Computed values

| formula | symmetry | case | functional | result |
|---|---|---|---|---|
| WMoO6 | P21/m, #11 | +3% biaxial strain parallel to (001) | DFT (PBE) | longest distance from Mo to its first shell of neighbours 1.926 Å; strain normal to the (001) plane -2.220 % |
| FeMoAs2 | Pmn21 | - | DFT (PBE) | longest distance from Mo to its first shell of neighbours 2.622 Å |
| Ti5MoIr6 | Pm, #6 | -0.75% biaxial strain parallel to (010) | DFT (PBEsol) | longest distance from Mo to its first shell of neighbours 2.966 Å; strain normal to the (010) plane 0.662 % |
| MoReS2Se2 | Cm, #8 | +0.8% biaxial strain parallel to (100) | PBE+D3(BJ) | longest distance from Mo to its first shell of neighbours 2.580 Å; strain normal to the (100) plane -0.586 % |
| WMoIrCoCu4 | Amm2, #38 | -0.5% biaxial strain parallel to (001) | DFT (r2SCAN) | longest distance from Mo to its first shell of neighbours 2.749 Å; strain normal to the (001) plane 0.641 % |
| W2MoSi6 | C222 | +1% biaxial strain in the (100) plane | DFT (PBEsol) | longest distance from Mo to its first shell of neighbours 2.700 Å; strain normal to the (100) plane -0.486 % |
| WMoS3Te | Imm2, #44 | -2.25% biaxial strain parallel to (010) | PBE+D3(BJ) | longest distance from Mo to its first shell of neighbours 2.403 Å; strain normal to the (010) plane 0.908 % |
| Hf2TiMoSi4 | Pmmm, #47 | - | DFT (r2SCAN) | longest distance from Mo to its first shell of neighbours 2.936 Å |
| WMo3Se3Te5 | Pm, #6 | -3% biaxial strain parallel to (001) | r2SCAN+D3(BJ) | longest distance from Mo to its first shell of neighbours 2.822 Å; strain normal to the (001) plane 2.854 % |
| TaMo2 | Fmmm, #69 | - | DFT (PBE) | longest distance from Mo to its first shell of neighbours 3.238 Å |
| WMo | Cmmm, #65 | +2.4% biaxial strain parallel to (100) | DFT (PBEsol) | longest distance from Mo to its first shell of neighbours 2.752 Å; strain normal to the (100) plane -1.727 % |
| TiMoCo2Si2 | Pmc21 | at 8 GPa | DFT (PBEsol) | longest distance from Mo to its first shell of neighbours 2.822 Å; change in volume -3.162 % |